| crystal | symmetry | case | functional | remark | result |
|---|---|---|---|---|---|
| Fe3GeO4 | I-42m | - | PBEsol+DMFT | not the ground state | largest lasting moment of a d shell in the paramagnet 3.799 μB; largest instantaneous moment of a d shell 3.832 μB |
| BaCaMnO4 | I4mm | - | PBEsol+DMFT | - | largest lasting moment of a d shell in the paramagnet 2.928 μB; largest instantaneous moment of a d shell 3.134 μB |
| intermetallic VAg$_5$Zn$_4$ | P4/mmm, No. 123 | - | PBEsol+DMFT | - | largest lasting moment of a d shell in the paramagnet 2.433 μB; largest instantaneous moment of a d shell 2.911 μB |
| intermetallic Nb$_2$CoIrNi$_8$ | P$\bar{4}$m2, No. 115 | - | PBEsol+DMFT | - | largest lasting moment of a d shell in the paramagnet 1.312 μB; largest instantaneous moment of a d shell 1.742 μB; mass enhancement of the quasiparticles 2.624 |
| Fe$_5$B$_2$Si | I4/mcm, No. 140 | at 6 GPa | PBEsol+DMFT | - | largest lasting moment of a d shell in the paramagnet 0.827 μB; largest instantaneous moment of a d shell 1.889 μB; mass enhancement of the quasiparticles 2.111 |
| vanadium iridium gallium telluride V$_3$IrGaTe$_8$ | R3m, No. 160 | - | PBEsol+DMFT | - | largest lasting moment of a d shell in the paramagnet 0.917 μB; largest instantaneous moment of a d shell 2.071 μB; mass enhancement of the quasiparticles 2.095 |
| intermetallic Ni$_7$Sn | P$\bar{6}$m2, No. 187 | - | PBEsol+DMFT | - | largest lasting moment of a d shell in the paramagnet 0.339 μB; largest instantaneous moment of a d shell 1.046 μB; mass enhancement of the quasiparticles 2.092 |
| Ca2NbN3 | C2/c | - | PBEsol+DMFT | - | largest lasting moment of a d shell in the paramagnet 0.000 μB; largest instantaneous moment of a d shell 1.577 μB |
| CaMgCo2Si2 | P-3m1 | at 9 GPa | PBEsol+DMFT | - | largest lasting moment of a d shell in the paramagnet 0.175 μB; largest instantaneous moment of a d shell 1.315 μB; mass enhancement of the quasiparticles 1.298 |
| CrMnSb$_2$O$_8$ | Cmmm, No. 65 | +0.75% shear strain between [010] and [100] | PBEsol+DMFT | - | largest lasting moment of a d shell in the paramagnet 3.881 μB; largest instantaneous moment of a d shell 3.953 μB |
| chromium vanadium zinc nitride CrV$_2$ZnN | P4/mmm, No. 123 | - | PBEsol+DMFT | - | largest lasting moment of a d shell in the paramagnet 0.768 μB; largest instantaneous moment of a d shell 2.167 μB; mass enhancement of the quasiparticles 1.577 |
| copper iron antimonide CuFeSb | P4/nmm, No. 129 | - | PBEsol+DMFT | - | largest lasting moment of a d shell in the paramagnet 1.623 μB; largest instantaneous moment of a d shell 2.214 μB; mass enhancement of the quasiparticles 3.671 |
| intermetallic Ir$_7$Ni | Fm$\bar{3}$m, No. 225 | +3% uniaxial strain along [110], other dimensions held | PBEsol+DMFT | - | largest lasting moment of a d shell in the paramagnet 0.339 μB; largest instantaneous moment of a d shell 1.043 μB; mass enhancement of the quasiparticles 1.199 |
| V5S4 | I4/m | - | PBEsol+DMFT | - | largest lasting moment of a d shell in the paramagnet 0.219 μB; largest instantaneous moment of a d shell 1.856 μB; mass enhancement of the quasiparticles 1.308 |
| intermetallic NiAu$_5$Ag$_2$ | I4/mmm, No. 139 | - | PBEsol+DMFT | - | largest lasting moment of a d shell in the paramagnet 0.422 μB; largest instantaneous moment of a d shell 1.000 μB; mass enhancement of the quasiparticles 1.781 |
| intermetallic MnFe$_5$Pd$_2$ | Pmmm, No. 47 | - | PBEsol+DMFT | - | largest lasting moment of a d shell in the paramagnet 3.747 μB; largest instantaneous moment of a d shell 3.866 μB |